First-principles data

The etch step HF(g) → F (on 1 Ti) + H (on 1 O) (HF splitting its H-F bond, starting over Ti and O) on hydroxylated anatase TiO₂(001) with 4.7 μ1-OH per nm² (1.28 nm² cell) was studied in RPBE//r²SCAN+rVV10 (remark: not checked against measurements; other bonds change too), where its reaction energy ΔE for the same dissociation step (most stable product found relative to the isolated reactants, possibly bonded differently than in the equation) equals -0.11 eV.